low-density amorphous InGaZnO4 (4.75 g/cm³), O atom (neighbours Ga at 1.81 Å (which has 3 O), Ga at 1.91 Å (4 O), In at 2.22 Å (5 O); 3.14 Å from the defect) at an O vacancy (charge +2; the missing O was bonded to 1 In and 1 Ga; nearest metals In at 2.4 Å, Ga at 2.5 Å, In at 3.0 Å, Ga at 3.3 Å and Zn at 3.3 Å) by LAK with a full core hole on r²SCAN geometries (remark: such values missed their lab check; a learned potential made the glass; includes a lasting rearrangement of the glass) → shift of the onset of the O K-edge absorption (relative to the same atom without the defect) -0.41 eV, shift of the centroid of the O K-edge absorption (relative to the same atom without the defect) -0.09 eV
amorphous ternary oxide containing indium and zinc in a mole ratio of 1 to 1, O atom (neighbours Zn at 1.99 Å (which has 4 O), In at 2.13 Å (5 O), In at 2.14 Å (5 O), In at 2.15 Å (5 O); 2.81 Å from the defect) at an O vacancy (charge +2; the missing O was bonded to 3 In and 1 Zn; nearest metals In at 2.0 Å, Zn at 2.2 Å, In at 2.4 Å, In at 2.5 Å and In at 3.5 Å) by r²SCAN with half a core hole (remark: such values missed their lab check; a learned potential made the glass) → shift of the onset of the O K-edge absorption (relative to the same atom without the defect) -0.21 eV, shift of the centroid of the O K-edge absorption (relative to the same atom without the defect) -0.09 eV
amorphous ternary oxide containing gallium and zinc in a mole ratio of 1 to 1, O atom (of a hydroxyl; neighbours Ga at 1.93 Å (which has 5 O), Zn at 2.02 Å (5 O), Zn at 2.14 Å (4 O); H at 0.983 Å; 0.98 Å from the defect) at interstitial H (charge +1; as a hydroxyl; nearest metals Zn at 2.3 Å, Ga at 2.6 Å, Ga at 2.6 Å, Zn at 2.6 Å and Zn at 2.7 Å) by LAK with a full core hole on r²SCAN geometries (remark: such values missed their lab check; a learned potential made the glass) → shift of the onset of the O K-edge absorption (relative to the same atom without the defect) 1.82 eV, shift of the centroid of the O K-edge absorption (relative to the same atom without the defect) 1.03 eV
amorphous In-Ga-Zn oxide (In:Ga:Zn = 1:2:1), O atom (of a hydroxyl; neighbours Ga at 1.93 Å (which has 5 O), Ga at 1.94 Å (4 O); H at 0.970 Å; 0.97 Å from the defect) at interstitial H (charge +1; as a hydroxyl; nearest metals Ga at 2.5 Å, Ga at 2.5 Å, Zn at 2.9 Å, In at 3.0 Å and In at 3.9 Å) by r²SCAN with half a core hole (remark: such values missed their lab check; a learned potential made the glass) → shift of the onset of the O K-edge absorption (relative to the same atom without the defect) 2.37 eV, shift of the centroid of the O K-edge absorption (relative to the same atom without the defect) 1.36 eV
amorphous ternary oxide containing indium and zinc in a mole ratio of 1 to 3, O atom (of a hydroxyl; neighbours Zn at 2.09 Å (which has 4 O), In at 2.19 Å (6 O), In at 2.34 Å (6 O); H at 0.986 Å; 0.99 Å from the defect) at interstitial H (charge +1; as a hydroxyl; nearest metals Zn at 2.4 Å, Zn at 2.4 Å, Zn at 2.6 Å, In at 2.6 Å and In at 2.9 Å) by r²SCAN with half a core hole (remark: such values missed their lab check; a learned potential made the glass) → shift of the onset of the O K-edge absorption (relative to the same atom without the defect) 1.94 eV, shift of the centroid of the O K-edge absorption (relative to the same atom without the defect) 1.59 eV
amorphous 1:4:1 indium-gallium-zinc oxide, O atom (neighbours Ga at 1.83 Å (which has 4 O), Ga at 1.90 Å (4 O), Zn at 2.00 Å (4 O); 2.4 Å from the defect) at an O vacancy (charge +2; the missing O was bonded to 2 Ga and 1 Zn; nearest metals Ga at 2.3 Å, Zn at 2.4 Å, Ga at 2.6 Å, Ga at 3.5 Å and Ga at 3.6 Å) by LAK with a full core hole on r²SCAN geometries (remark: such values missed their lab check; a learned potential made the glass) → shift of the onset of the O K-edge absorption (relative to the same atom without the defect) 0.06 eV, shift of the centroid of the O K-edge absorption (relative to the same atom without the defect) -0.24 eV
amorphous In-Ga-Zn oxide (In:Ga:Zn = 10:1:1), O atom (neighbours In at 2.11 Å (which has 5 O), In at 2.15 Å (6 O), In at 2.23 Å (4 O), In at 2.38 Å (6 O); 1.89 Å from the defect) at an O vacancy (charge 0; the missing O was bonded to 3 In; nearest metals In at 2.1 Å, In at 2.2 Å, In at 2.8 Å, In at 3.6 Å and In at 3.6 Å) by r²SCAN with half a core hole (remark: such values missed their lab check; a learned potential made the glass; it may ionize in a larger cell; includes a lasting rearrangement of the glass) → shift of the onset of the O K-edge absorption (relative to the same atom without the defect) -0.55 eV, shift of the centroid of the O K-edge absorption (relative to the same atom without the defect) -0.26 eV
amorphous In-Ga oxide (In:Ga = 1:5), O atom (neighbours Ga at 1.83 Å (which has 4 O), Ga at 1.88 Å (4 O), Ga at 1.92 Å (4 O); 2.42 Å from the defect) at an O vacancy (charge +2; the missing O was bonded to 3 Ga; nearest metals Ga at 2.2 Å, Ga at 2.6 Å, Ga at 2.9 Å, Ga at 3.1 Å and Ga at 3.1 Å) by r²SCAN with a full core hole (remark: such values missed their lab check; a learned potential made the glass) → shift of the onset of the O K-edge absorption (relative to the same atom without the defect) 0.22 eV, shift of the centroid of the O K-edge absorption (relative to the same atom without the defect) 0.00 eV